With HSE, we obtain for rhombohedral La6UO12 (R-3) a theoretical Eg of 3.74 eV.